Formula & Symmetry & Functional & Result \\
\hline
Ce3NaS6 & Cmc21, No. 36 & r2SCAN & computed band gap 0.15 eV \\
B6Hf2Y & P6/mmm, No. 191 & r2SCAN & colour CIELAB (L*) 72; colour CIELAB (a*) -1; colour CIELAB (b*) -3; colour CIELAB (C*) 3 \\